Within PBE0, hexagonal delafossite YCuO2 (at 2.5 GPa) is found to have a calculated band-gap energy of 4.87 eV. Experimentally, YCuO2 (phase not stated) at ambient pressure has an optical gap of 3.5 eV. Ag1 Ti2 [I4/mmm, tetragonal] was studied in PBEsol (remark: without LO-TO splitting), where its top zone-centre optical mode equals 297 cm-1. Al3 Au2 Ba1 [P6/mmm, hexagonal] was studied in PBEsol, where its bulk elastic modulus equals 84 GPa. Pd1 Ta1 [P4/nmm, tetragonal] (-3% biaxial strain in the (001) plane) was studied in r2SCAN (remark: without LO-TO splitting), where its top zone-centre optical mode equals 209 cm-1.